DFT-r2SCAN predicts that the complex formed by a Ba dopant on a Hf site and a H interstitial defect in m-HfO2 (μ_tot(q = +1) = 0 μB, μ_tot(q = 0) = 1 μB) (remark: one charge is never the lowest (negative U); such values missed their lab check) has an effective harmonic phonon energy of the q = +1 potential energy curve in the +1/0 configuration coordinate diagram of 39 meV, an energy released on relaxing charge state 0 from the equilibrium geometry of charge state +1 to its own of 3.68 eV, a Huang–Rhys S of the final charge state 0 after a vertical transition at the geometry of charge state +1 of 130 and an effective harmonic phonon energy of the q = 0 potential energy curve in the +1/0 configuration coordinate diagram of 26 meV.

HSE06-D3(BJ)//r²SCAN+rVV10 gives the reaction CoCp(CO)2 → Co(C5H5)(CO)* + CO (neutral ligand's displacement) on α-cristobalite SiO2(101) with 4.9 single Si-OH groups per nm² (1.63 nm² surface cell) (remark: not checked against measurements) a surface reaction barrier from the adsorbed reactant, E_act of 1.81 eV, an E_TS − E(separated reactants) of 1.01 eV, an E_a,rev (from adsorbed products) of 0.05 eV and an overall energy barrier including desorption (largest rise from any state to a later one) of 1.97 eV.